DFT results

Within DD-PBE0 on HSE06 geometries, the C-Zr pair (CO–ZrHf) in m-hafnium oxide (charge +3, spin 1/2, on the O site with 3 Hf at a mean 2.08 Å, about C1 symmetry, nucleus: Hf with 6 O at 2.06 to 2.19 Å and 1 C at 2.31 Å, 2.31 Å from the atom with the most spin) (remark: the isotropic part lacks core polarization) is found to have an A$_{iso}$(¹⁷⁷Hf) of 17.3 MHz and a dipolar ¹⁷⁷Hf hyperfine coupling constant T (A∥ = a$_{iso}$ + 2T) of 11.0 MHz.